Simulation summary

Calculations on Al₂Fe₂BaO₇ in C2/c with r2SCAN meta-GGA yield a theoretical Eg sampled on the k-grid (possibly larger than the full-zone gap, set to 0 when less than 0.1 eV) of 2.67 eV.